DFT results

| Compound | Symmetry | Case | Theory | Distance from the dislocation core center to the most stable site, q = +1 [Å] | Excess Voronoi volume, in the undecorated dislocation core, of the lowest-energy site for defect charge +1 [%] |
|---|---|---|---|---|---|
| SiC | F-43m | C vacancy at the C core of the 30° Shockley partial, Burgers vector 1/6⟨112⟩, line along ⟨110⟩, glide plane (111), core structure: glide set, with its core atoms paired along the line, one defect per 12.3 Å of line | r²SCAN | 0.5 | -4.2 |